- tetragonal PdCuZn2 (space group #123), neutral antisite copper on the zinc sublattice (Cu_Zn), 32-atom cell: OFR2 average DOS within approximately ±0.4 eV of the Fermi level 0.336 states/eV per atom
- Ni5Al, film with its surfaces parallel to the (010) planes, about 11 Å thick ({110} on the underlying cubic axes), with Co for the outermost Ni: HSE06 magnetic moment 0.76 μB per atom
- tetragonal Pt12Pd3Ga (space group #123), neutral platinum vacancy defect (Vac_Pt) (site 3 of 5), 32-atom cell, from the pure elements: MS1 (remark: doubtful: it includes the strain energy of another functional's geometry) formation energy 1.45 eV
- Pd2AgCu3, film with its surfaces parallel to the (101) planes, about 8 Å thick ({310} on the underlying cubic axes), with Au for the outermost Cu: PBEsol average DOS within approximately ±0.2 eV of the Fermi level 0.368 states/eV per atom
- tetragonal Rb2ZrCl4Br2(101) surface (space group #87), 6.0 Å film: PBEsol CBM depth below vacuum 3.43 eV
- ordered InSe0.25S0.75, nanosheet: LDA (remark: doubtful: it includes the strain energy of another functional's geometry) mixing energy relative to isostructural InSe and InS sheets 2.462 meV per atom
- rhombohedral VRu3Te6 (space group #148): HSE06 mean atomic volume 21.9 Å³/atom
- orthorhombic magnesium aluminium oxide (space group #63), manganese-on-magnesium substitution (Mn_Mg), 1 in 6: r²SCAN+rVV10 total magnetic moment per cell 5 Bohr magnetons, largest local spin magnetic moment μ_spin 4.302 Bohr magnetons
- tetragonal RbMgH2F (space group #123), neutral interstitial magnesium (Mg_i), 40-atom cell: AM05 theoretical maximum gap around the Fermi energy 1.806 eV, theoretical energy of the lowest unoccupied state relative to the highest occupied state 0.809 eV
- cubic Ra2IrNiO6 (space group #225): SCAN0 (remark: doubtful) theoretical maximum gap around the Fermi energy 2.379 eV, theoretical energy of the lowest unoccupied state relative to the highest occupied state 2.379 eV, largest local spin magnetic moment μ_spin 1.813 Bohr magnetons
- lithium metaplumbate, film with its surfaces parallel to the (010) planes, about 14 Å thick, with Zr for the outermost Pb: vdW-DF-cx CBM depth below vacuum 4.97 eV
- V2SeS (space group Pmc21): LDA average DOS within approximately ±0.4 eV of the Fermi level 0.858 states/eV per atom
- stannite Cu2CdSnSe4 (space group I-42m), Bi substituting for Sn, 1 in 4: HSE06 (remark: doubtful) theoretical maximum gap around the Fermi energy 0.427 eV; vs experiment: undoped Cu2CdSnSe4 (tetragonal, I-42m): band gap 0.89 eV
- Hf4Mn2Fe5Co (space group C2/m): HSE06 (remark: doubtful: it includes the strain energy of another functional's geometry) ΔE_mix vs. R-3m Hf2MnCo3 and R-3m Hf2MnFe3 -12.29 meV per atom
- La3Ni2N3P2 (space group I4/mmm), neutral N vacancy (next to 6 La), 50-atom cell: PBEsol average DOS within approximately ±0.4 eV of the Fermi level 0.296 states/eV per atom, spin polarisation near the Fermi level 0.18 %, total magnetic moment per cell 1.012 Bohr magnetons, largest local spin magnetic moment μ_spin 0.037 Bohr magnetons
- tetragonal Ni2GaO4 (space group #141), platinum-on-nickel substitution (Pt_Ni), 1 in 8: PBEsol average DOS within approximately ±0.4 eV of the Fermi level 0.403 states/eV per atom, spin polarisation near the Fermi level 53.54 %, total magnetic moment per cell 12 Bohr magnetons, largest local spin magnetic moment μ_spin 1.458 Bohr magnetons